rev-vdW-DF2//r²SCAN+rVV10 predicts that the ligand transfer Cl* + Hacac → acac* + HCl, which hands acac to a top Zn atom (originally bonded to 4 Cl) on (100) surface of δ-ZnCl2 (1.82 nm² supercell) (remark: not checked against measurements; the product has a lower form) has a reaction energy (from the separated reactants to the separated products) of 0.90 eV and a desorption energy of the gaseous product of 0.31 eV.
r²SCAN+rVV10 predicts that a single F atom adsorbed on free-standing monolayer 2H-WSe2 under −2% biaxial strain (remark: such values missed their lab check) has a transition level above valence band (+1/0) of -0.18 eV, a transition level below conduction band (+1/0) of 1.95 eV, a transition level relative to the vacuum level (+1/0) of -5.45 eV, a transition level above valence band (0/-1) of 0.50 eV, a transition level below conduction band (0/-1) of 1.27 eV and a transition level relative to the vacuum level (0/-1) of -4.77 eV.
r2SCAN meta-GGA predicts that an O atom (bonded to 3 Ga; 2.92 Å from the defect) at an O vacancy holding one H (charge -1; as H on metal; the missing O was bonded to 3 Ga; nearest metals Ga at 1.8 Å, Ga at 1.8 Å, Ga at 2.6 Å, Ga at 3.4 Å and Ga at 3.5 Å) in amorphous In-Ga oxide (In:Ga = 1:5) (remark: such values missed their lab check; a learned potential made the glass; metals trap two of the electrons, and in HSE06 such forms are almost never as stable as charge +1; includes a lasting rearrangement of the glass) has a quadrupole coupling C_Q of ¹⁷O of 5.72 MHz and a field-gradient asymmetry η of 0.52.
ωB97M-V/SMD//B3LYP-D4 gives TS3 of F⁻ attack on the Ge-Si bond of the Ge(SiH3)(OH)F-SiH3 cluster model of SiGe in aqueous solution (3 further explicit waters, etchant at 1 mol/L, associative path; at this point: H transfer) an intrinsic atomic orbital charge on the central Ge of 1.38 e and an intrinsic atomic orbital charge on the leaving Si of -0.12 e.
r2SCAN meta-GGA gives the recoil ejection of HfS from the surface of initially bare monoclinic HfO2(-111), then modified (O replaced by S: 5.3 per nm²) (kick along the outward normal to the group HfS as a whole with ligands that it shared with its neighbours, which has 3 Hf-O, 2 Hf-S and 1 S-Hf bonds to the surface and whose Hf lies 1.44 Å below the highest atom, 1.31 nm² cell at 0 K) a mean Bader charge of the Hf bonded to it (before the kick) of 2.52 e, a mean Bader charge of the O bonded to it (before the kick) of -1.31 e and a mean Bader charge of the S bonded to it (before the kick) of -1.12 e.
HISS predicts that Re on Al's site in alpha-Al2O3 (R-3c) (net spin 3 μB at charge +1 and 2 μB at charge 0) (remark: such values missed their lab check) has an emission width at 0 K (electron capture at charge +1) of 0.74 eV and an emission width at 0 K (hole capture at charge 0) of 0.75 eV.
TASK on r²SCAN geometries gives Pb-doped InAs (F-43m, 2.8×10²⁰ cm⁻³, 1.56% of In sites substituted) (neutral dopants in a periodic supercell, lattice constants fixed at the undoped r2SCAN+rVV10 values, without SOC) (remark: not checked against measurements; dopant states pin the Fermi level, so the carrier count is an estimate) a Fermi level above the conduction band edge of 0.596 eV.
ωB97M-V//ωB97X-D3(BJ) predicts that the gas-phase ion-pair formation e⁻ + SnF(hmds) → Sn(hmds)⁺ + F⁻ + e⁻ (hmds: bis(trimethylsilyl)amido) (remark: not checked against measurements) has a thermochemical threshold energy at 0 K of 7.66 eV.
B3LYP-D4/C-PCM predicts that the second intermediate formed when F⁻ cleaves the Si-Ge bond of SiH2F-GeH3 (cluster model of SiGe) in water (3 further explicit waters, etchant at 1 mol/L, associative path; at this point: with the bond broken and a new group on the center) has a Si-Ge distance (bond to the leaving group) of 3.885 Å.
HSE06 on r²SCAN geometries predicts that a Ga atom (bonded to 4 O; 3.85 Å from the defect) at interstitial H (charge -1; as H on metal; nearest metals Zn at 1.6 Å, Zn at 1.7 Å, Zn at 2.9 Å, Zn at 3.1 Å and Zn at 3.2 Å) in amorphous indium gallium zinc oxide with an atomic ratio of In:Ga:Zn = 1:3:6 (remark: such values missed their lab check; a learned potential made the glass; usually not the lowest form at this charge; includes a lasting rearrangement of the glass) has a quadrupole coupling C_Q of ⁷¹Ga of 5.4 MHz.
one-shot HSE06 on r²SCAN+rVV10 orbitals and geometries predicts that a free-standing (10-10) film of 3 cation layers cut from α (corundum, R-3c) Ga2O3 (indexed on a 5.0 × 5.0 × 13.4 Å cell, bare) (remark: not checked against measurements) has an energy of the crystal that it was cut from relative to the bulk β (C2/m) phase of 72.4 meV per cation.
HSE06 at r²SCAN's lattice gives a sulfur-on-carbon substitution paired with a nitrogen interstitial in 4H-SiC (4H polytype, +1 charge state, C1 symmetry) a bond length N-C (at the defect) of 1.421 Å.
RPBE on r²SCAN+rVV10 geometries gives a shorted capacitor of polar (Pca21) Hf0.5Zr0.5O2 (111) between Ru(0001) electrodes (6 cation planes thick, ordered alloy, hcp Ru strained to fit the film, abrupt single-domain model, polarization counted from cubic fluorite, with Ta in place of the metal of the electrode's first plane at its top interface, at the top electrode) (remark: the same calculation in r2SCAN+rVV10 missed its lab check; an electrode reconstructed; includes any change in the interface's bonding) a change in the electron barrier on polarization switching (pointing away from the electrode minus toward it) of 0.03 eV.
r²SCAN on HSE06 geometries gives a silicon-on-gallium substitution paired with the gallium vacancy in cubic GaAs (charge -1, spin 1/2, about C1 symmetry, nucleus: As with 4 Ga at 2.45 to 2.48 Å, 4.08 Å from the atom with the most spin) (remark: the isotropic part lacks core polarization; in a test radical the isotropic part was over 25% off the all-electron value) an isotropic ⁷⁵As hyperfine coupling a of 22.8 MHz and an axial ⁷⁵As hyperfine coupling b (A∥ = a + 2b) of 16.9 MHz.
HSE06+D3(BJ) + transition-state theory with a kT/h prefactor predicts that a regular Al-O bond near the interface of an amorphous Al2O3 film on monolayer WSe2 (1.8 Å into the amorphous Al2O3 from interface 1, total charge 0, reaction: among the atoms of Al-O + H2, a step that breaks Al-O and H-H and forms Al-H, Al-O and O-H) (remark: one path at one site in one model; a more direct path may be much lower; an end point may not be fully relaxed; not checked against measurements) has a log10 of the zero-point-corrected forward rate per second (at 125 °C) of -3.9 and a log10 of the zero-point-corrected forward rate per second (at 400 °C) of 3.2.
GGA-PBEsol gives the band of the symmetric C-H stretch of CH3 bonded to Si (3 modes per cell) at the reacting site after the step O-H* + SiMe3(NMe2) → O-SiMe3* + HNMe2 on (10-10) face of AlN whose topmost Al atoms each carry one OH and whose topmost N atoms each carry one H (0.9 nm² surface cell) (remark: not checked against measurements; the product may have lower forms) an infrared intensity (per cell, field normal to the surface) of 2.3 km/mol.
HSE06 hybrid DFT predicts that a regular As-As bond with added NH near the interface of Al2O3 on As-terminated In0.5Ga0.5As(001) (depth 1.2 Å in the In0.5Ga0.5As, upper As-terminated (001) face against Al2O3, interface 1) (remark: one site in one model; a lower structure may be missing; the passivant doesn't stay bonded at the defect; includes a wider rearrangement of the stack; not checked against measurements) has a binding energy (positive if bound) relative to a free NH radical (charge +2 before and after) of 3.51 eV.
r²SCAN with HSE06 band edges predicts that a silicon-on-aluminum substitution in ordered In0.25Al0.75As (P-43m, #215) (ordered alloy, chemical potentials referenced to the elemental phases) (remark: not checked against measurements) has a formation energy with Fermi level in mid gap of 1.49 eV and a most stable charge with Fermi level in mid gap of 1 e.
r2SCAN meta-GGA gives GaSb (F-43m, #216) (one-dimensional strain normal to (100), laterally clamped) a strain energy (at 18% tensile strain) of 205.9 meV/atom, a strain energy (at 21% tensile strain) of 269.4 meV/atom, a strain energy (at 24% tensile strain) of 337.5 meV/atom, a strain energy (at 27% tensile strain) of 408.6 meV/atom, a strain energy (at 30% tensile strain) of 481.7 meV/atom and a strain energy (at 33% tensile strain) of 555.9 meV/atom.
harmonic transition-state theory on optB88-vdW//rev-vdW-DF2 gives the dissociation of adsorbed SiH2(CH3)2 into adsorbed SiH(CH3)2 and H on Ni(111) (remark: the same calculation in rev-vdW-DF2 missed its lab check on barriers; it probably has a faster way to split; no saddle was found on the path) a log10 of the forward rate constant in s⁻¹ (200 °C) of 13.0, a log10 of the forward rate constant in s⁻¹ (300 °C) of 13.1, a log10 of the forward rate constant in s⁻¹ (400 °C) of 13.1, a log10 of the backward rate constant in s⁻¹ (300 °C, per site at unit coverages) of 0.5 and a log10 of the reaction probability per collision from the gas (300 °C) of 0.0.
LAK on r²SCAN geometries predicts that the O atom (of those within 4 Å) whose 1s level changes most at an O vacancy (charge +2) in amorphous indium gallium zinc oxide with an atomic ratio of In:Ga:Zn = 10:1:1 (remark: such values missed their lab check; a learned potential made the glass; some sites aren't minima in HSE06; some sites include a lasting rearrangement of the glass) has a size of the quadrupole coupling C_Q of ¹⁷O (mean over the 8 sites where it's bonded to 3 In and 1 Zn) of 2.34 MHz and a size of the quadrupole coupling C_Q of ¹⁷O (mean over the 10 sites where it's bonded to 4 In) of 2.28 MHz.
PBE0-D3(BJ)/SMD//B3LYP-D4 predicts that aq. H2O2 oxidation of GeH2(SiH3)-SiH3 (Ge-Si bond, SiGe cluster model) (6 extra explicit H2O, [etchant] = 1 M, multistep oxidation pathway) (remark: this method missed its lab check; a lower path may exist; ωB97M-V's barriers for Ge and SiGe are far above those from measured etch rates) has a Gibbs energy barrier at 25 °C (largest rise from the reactants or any minimum reached first) of 123.3 kJ/mol and a log10 of the Eyring rate per bond in s⁻¹ (25 °C, 1 mol/L of etchant) of -8.8.
HSE06 hybrid DFT gives a fluorine-on-oxygen substitution paired with an yttrium-on-germanium substitution in quartz-type GeO2 (charge -1, spin 1/2, about C1 symmetry, nucleus: O with 2 Ge at 1.74 to 1.77 Å, 1.77 Å from the atom with the most spin) (remark: this charge is never the stable one) an isotropic ¹⁷O hyperfine coupling a of -33.1 MHz, an axial ¹⁷O hyperfine coupling b (A∥ = a + 2b) of -11.0 MHz, a quadrupole coupling eQVzz/h of ¹⁷O of -7.42 MHz, a field-gradient asymmetry η of 0.61, a net spin on the atom (in its Voronoi cell) of 0.062 electrons and a net s spin on the atom (in its PAW sphere) of 0.004 electrons.
PBEsol on HSE06 geometries predicts that a sulfur-on-nitrogen substitution paired with the gallium vacancy in wurtzite GaN (q = -1, S = 1/2, approximately C1 symmetry) has a net spin on all the Ga atoms of 0.01 electrons, a net spin on all the N atoms of 0.97 electrons and a net spin on all the S atoms of 0.01 electrons.